First-principles data

According to transition-state theory on RPBE//r2SCAN+rVV10, the reaction Si2H6(g) → SiH3* + SiH3* (dissociative adsorption) at two bonded surface atoms (bare Ge and bare Ge) on otherwise hydrogen-covered germanium (110) surface (in-plane supercell area 1.36 nm²) (remark: r2SCAN+rVV10 missed its lab check on barriers) has a log10(rate/s⁻¹) per free site from the gas at 1 Torr, 300 °C of -9.7, a log10(rate/s⁻¹) per free site from the gas at 1 Torr, 400 °C of -8.1 and a log10(rate/s⁻¹) per free site from the gas at 1 Torr, 500 °C of -6.8. At the optB88-vdW//rev-vdW-DF2 level, NH<sub>3</sub>* on C-precovered Mo(321), 9.0 C nm⁻² (slab cell with a surface area of 1.11 nm²) (remark: the same calculation in rev-vdW-DF2 missed its lab check on clean surfaces; the surface itself rearranges; the search may have missed a lower arrangement of the layer; may include a further rebuilding of the surface) shows an E<sub>ads</sub> (negative if bound) of -1.36 eV and a change in E<sub>ads</sub> with respect to the pristine surface (positive = less strongly bound) of -0.17 eV.